Computed values

## YAg3Zn [P2_1/m]
r²SCAN results
number of 4d electrons per yttrium atom in filled states: 2.3
normalized first moment of the occupied Y 4d projected density of states about E_F: -2.13 eV
number of 4d electrons per silver atom in filled states: 9.8
normalized first moment of the occupied Ag 4d projected density of states about E_F: -5.03 eV
number of 3d electrons per zinc atom in filled states: 10
normalized first moment of the occupied Zn 3d projected density of states about E_F: -7.53 eV

## LaYNiIr [Amm2]
r²SCAN results
K_0: 83 GPa

## Ca2Mg5Pt3 [Cmc21]
r²SCAN results
calcium 3d density of states at the Fermi energy per eV per calcium atom: 0.43
platinum 5d density of states at the Fermi energy per eV per platinum atom: 0.14

## Rb4NpPu3O8 [R-3m]
r²SCAN results
energy above the convex hull: 42 meV/atom
atomisation energy per atom: 5.16 eV per atom
mass per unit volume: 8.06 g/cm^3
ΔE_f with SOC: -2.646 eV per atom